Calculated properties

| Compound | Space group | Case | Method | Work function [eV] |
|---|---|---|---|---|
| (310) RhCr3N surface | Pm-3m | - | r2SCAN | 4.0 |
| Sc4Sb3Se | Cmmm | (201) surface | r2SCAN+rVV10 | 3.9 |